First-principles data

crystal	symmetry	system	method	electron band mass [m₀]
HfZr2TiO8	Pm	+0.5% uniaxial strain along [001]	DFT (LDA)	1.06